DFT results

Compound & Space group & Theory & Result \\
\hline
Fe$_{3}$CoPtNi$_{3}$ & Fmmm & DFT-PBEsol & electronic density of states near the Fermi level (within about 0.4 eV) 0.930 states/eV per atom; spin polarization near E$_{F}$ -36.19 %; maximum spin magnetic moment on a single atom 2.755 μB \\
LiBa$_{3}$Ta$_{2}$O$_{9}$ & P$\bar{3}$m1 & DFT (LDA) & electronic density of states near the Fermi level (within about 0.4 eV) 0.618 states/eV per atom \\
LaAu2AgAl2 & P-3m1 & DFT-r2SCAN & electronic density of states near the Fermi level (within about 0.4 eV) 0.451 states/eV per atom \\
BaMgAuAg & R3m & DFT-r2SCAN & electronic density of states near the Fermi level (within about 0.4 eV) 0.472 states/eV per atom \\